Computed values

DD-PBE0 gives O vacancy in amorphous In–Ga–O with a cation ratio In:Ga of 3:1 (structure 4, 180 atoms per cell) (remark: a learned potential made the glass; not checked against measurements; the highest saddle's energy is only estimated; corrected for the glass's own relaxation; a lower path may be missing) an effective long-range hopping barrier with the deepest site as energy zero, charge +2 of 1.09 eV.
r²SCAN predicts that amorphous gallium zinc oxide (Ga:Zn = 2:1 in atomic ratio) with interstitial hydrogen (structure 3, 168 atoms per cell) (remark: a learned potential made the glass; the activation energy is too high, to judge by measurements) has an effective long-range hopping barrier with the deepest site as energy zero, charge +1 of 1.37 eV.
HSE06 gives oxygen vacancy in amorphous indium–gallium–zinc oxide (In:Ga:Zn atomic ratio 3:2:1) (structure 4, 174 atoms per cell) (remark: a learned potential made the glass; not checked against measurements; corrected for the glass's own relaxation; a lower path may be missing) an effective long-range hopping barrier with the deepest site as energy zero, charge +2 of 1.60 eV.
HSE06 (relaxed in HSE06) predicts that oxygen vacancy in amorphous indium–gallium–zinc oxide (In:Ga:Zn atomic ratio 1:1:4) (structure 1, 156 atoms per cell) (remark: a learned potential made the glass; not checked against measurements; the highest saddle's energy is only estimated) has an effective long-range hopping barrier with the deepest site as energy zero, charge +2 of 1.66 eV.
HISS predicts that amorphous indium gallium oxide (In:Ga = 2:1 in atomic ratio) with interstitial hydrogen (structure 1, 180 atoms per cell) (remark: a learned potential made the glass; the activation energy is too high, to judge by measurements) has an effective long-range hopping barrier with the deepest site as energy zero, charge +1 of 1.29 eV.
HISS gives amorphous indium zinc oxide (In:Zn = 1:2 in atomic ratio) with interstitial hydrogen (structure 7, 156 atoms per cell) (remark: a learned potential made the glass; the activation energy is too high, to judge by measurements; a lower path may be missing) an effective long-range hopping barrier with the deepest site as energy zero, charge +1 of 1.36 eV.
r²SCAN predicts that interstitial H in amorphous In-Ga-Zn oxide (In:Ga:Zn = 5:1:3) (168-atom sample no. 4) (remark: a learned potential made the glass; the activation energy is too high, to judge by measurements) has an effective long-range hopping barrier with the deepest site as energy zero, charge +1 of 1.41 eV.
HSE06 (relaxed in HSE06) gives interstitial H in amorphous In-Ga-Zn oxide (In:Ga:Zn = 1:4:1) (174-atom sample no. 1) (remark: a learned potential made the glass; the activation energy is too high, to judge by measurements) an effective long-range hopping barrier with the deepest site as energy zero, charge +1 of 1.35 eV.
HSE06 gives oxygen vacancy in amorphous indium–gallium–zinc oxide (In:Ga:Zn atomic ratio 1:2:1) (structure 2, 171 atoms per cell) (remark: a learned potential made the glass; not checked against measurements; corrected for the glass's own relaxation) an effective long-range hopping barrier with the deepest site as energy zero, charge +2 of 1.25 eV.
HSE06 predicts that H at an interstitial site in amorphous In-Ga-Zn oxide (In:Ga:Zn = 1:1:2 at. ratio) (structure 5, 162 atoms per cell) (remark: a learned potential made the glass; the activation energy is too high, to judge by measurements) has an effective long-range hopping barrier with the deepest site as energy zero, charge +1 of 1.28 eV.
DD-PBE0 predicts that oxygen vacancy in amorphous indium–gallium–zinc oxide (In:Ga:Zn atomic ratio 10:1:1) (structure 3, 177 atoms per cell) (remark: a learned potential made the glass; not checked against measurements; corrected for the glass's own relaxation) has an effective long-range hopping barrier with the deepest site as energy zero, charge +2 of 1.42 eV.
HSE06 gives H at an interstitial site in amorphous In-Ga-Zn oxide (In:Ga:Zn = 3:1:1 at. ratio) (structure 3, 168 atoms per cell) (remark: a learned potential made the glass; the activation energy is too high, to judge by measurements; corrected for the glass's own relaxation) an effective long-range hopping barrier with the deepest site as energy zero, charge +1 of 1.42 eV.
HSE06 gives interstitial H in amorphous InGaZnO4 (168-atom sample no. 4) (remark: a learned potential made the glass; the activation energy is too high, to judge by measurements; the highest saddle's energy is only estimated) an effective long-range hopping barrier with the deepest site as energy zero, charge +1 of 1.51 eV.
DD-PBE0 gives amorphous gallium zinc oxide (Ga:Zn = 1:1 in atomic ratio) with interstitial hydrogen (structure 1, 162 atoms per cell) (remark: a learned potential made the glass; the activation energy is too high, to judge by measurements) an effective long-range hopping barrier with the deepest site as energy zero, charge +1 of 1.42 eV.
HSE06 (relaxed in HSE06) gives oxygen vacancy in amorphous indium–gallium–zinc oxide (In:Ga:Zn atomic ratio 1:3:2) (structure 3, 168 atoms per cell) (remark: a learned potential made the glass; not checked against measurements) an effective long-range hopping barrier with the deepest site as energy zero, charge +2 of 1.35 eV.
DD-PBE0 predicts that H at an interstitial site in amorphous In-Ga-Zn oxide (In:Ga:Zn = 2:1:2 at. ratio) (structure 5, 161 atoms per cell) (remark: a learned potential made the glass; the activation energy is too high, to judge by measurements) has an effective long-range hopping barrier with the deepest site as energy zero, charge +1 of 1.47 eV.
r²SCAN predicts that amorphous indium zinc oxide (In:Zn = 5:1 in atomic ratio) with interstitial hydrogen (structure 4, 174 atoms per cell) (remark: a learned potential made the glass; the activation energy is too high, to judge by measurements) has an effective long-range hopping barrier with the deepest site as energy zero, charge +1 of 1.39 eV.
HISS predicts that amorphous indium gallium oxide (In:Ga = 1:2 in atomic ratio) with interstitial hydrogen (structure 7, 180 atoms per cell) (remark: a learned potential made the glass; the activation energy is too high, to judge by measurements) has an effective long-range hopping barrier with the deepest site as energy zero, charge +1 of 1.50 eV.
DD-PBE0 predicts that H at an interstitial site in amorphous In-Ga-Zn oxide (In:Ga:Zn = 2:3:1 at. ratio) (structure 4, 174 atoms per cell) (remark: a learned potential made the glass; the activation energy is too high, to judge by measurements) has an effective long-range hopping barrier with the deepest site as energy zero, charge +1 of 1.40 eV.
HSE06 (relaxed in HSE06) predicts that amorphous indium zinc oxide (In:Zn = 1:3 in atomic ratio) with interstitial hydrogen (mean of the samples) (remark: a learned potential made the glass; the activation energy is too high, to judge by measurements) has an effective long-range hopping barrier with the deepest site as energy zero, charge +1 of 1.40 eV.
DD-PBE0 predicts that interstitial H in amorphous Ga-Zn oxide (Ga:Zn = 5:1) (174-atom sample no. 6) (remark: a learned potential made the glass; the activation energy is too high, to judge by measurements) has an effective long-range hopping barrier with the deepest site as energy zero, charge +1 of 2.00 eV.
HISS predicts that H at an interstitial site in amorphous In-Ga-Zn oxide (In:Ga:Zn = 3:1:2 at. ratio) (structure 1, 168 atoms per cell) (remark: a learned potential made the glass; the activation energy is too high, to judge by measurements) has an effective long-range hopping barrier with the deepest site as energy zero, charge +1 of 1.08 eV.
r²SCAN gives oxygen vacancy in amorphous indium–gallium–zinc oxide (In:Ga:Zn atomic ratio 2:1:3) (structure 3, 162 atoms per cell) (remark: a learned potential made the glass; not checked against measurements; a lower path may be missing) an effective long-range hopping barrier with the deepest site as energy zero, charge +2 of 1.34 eV.
HSE06 predicts that amorphous In2O3 with an O vacancy (structure 3, 180 atoms per cell) (remark: a learned potential made the glass; not checked against measurements) has an effective long-range hopping barrier with the deepest site as energy zero, charge +2 of 1.15 eV.